{"formula": "ZrPtS2Se2", "case": "two-dimensional crystal", "xc": "r²SCAN", "remark": "without LO-TO splitting", "highest optical phonon frequency at Γ [1/cm]": 371}